Simulation summary

r2SCAN predicts that LiBaI₃ (Cmcm) has a volume of 37.1 Å³/atom.

r2SCAN predicts that Gd₃Al₂CN₃ (R3m) has a volume of 14.0 Å³/atom.